First-principles data

HSE06 on r²SCAN geometries predicts that a Ga atom (bonded to 4 O; 3.00 Å from the defect) at interstitial H (charge -1; as a hydroxyl; nearest metals Zn at 2.5 Å, Ga at 2.6 Å, In at 2.7 Å, Zn at 2.8 Å and Ga at 3.0 Å) in a-InGaZnO4 at a low density of 5.53 g/cm³ (remark: such values missed their lab check; a learned potential made the glass; the structure isn't a minimum in HSE06; metals trap two of the electrons, and in HSE06 such forms are almost never as stable as charge +1; includes a lasting rearrangement of the glass) has a nuclear quadrupole coupling constant C_Q of ⁷¹Ga of 17.2 MHz.